With HSE06, we obtain for tetragonal CuGaS₂ (110) on cubic CuCl (110) (remark: this method missed its lab check) a VBM of CuGaS₂ relative to CuCl of -0.17 eV and a CBM of CuGaS₂ relative to CuCl of -0.33 eV.
With r²SCAN with HSE06 band edges, we obtain for a ZrBi/Si (111) stack (remark: this method failed its lab check) an n-SBH of 0.38 eV and a p-SBH of 0.74 eV.
With r²SCAN with HSE06 band edges, we obtain for a Ta₂Co/β-Ga₂O₃ (100) stack (remark: this method failed its lab check) an n-SBH of 0.16 eV and a p-SBH of 4.03 eV.
With r²SCAN+rVV10, we obtain for P43212 Cu2S(102) on R3m InSe(0001) a work of separation per unit area of 0.50 J/m², a shortest interatomic distance across the interface of 2.49 Å and an interfacial dipole of 0.62 eV.